formula & space group & case & theory & remark & result \\
\hline
Pr2Tm3Ru2 & C2/c & - & r2SCAN & 4f levels left out & theoretical band gap 0.0 eV \\
Ti4NbN5 & I4/m & - & r2SCAN & - & formation energy -1.8 eV per atom \\
tetragonal Al$_{7}$Ga$_{8}$YAs$_{16}$ & I-42m & - & HSE06 & - & net magnetic moment 0.0 μB per atom \\
tetragonal silicon ditelluride & I-42d & Sb$_{\mathrm{Te}}$ defect & the study of a defect (r2SCAN+rVV10, against HSE06's band edges) & - & defect's formation energy in mid-gap, under the growth that favours it 1.51 eV \\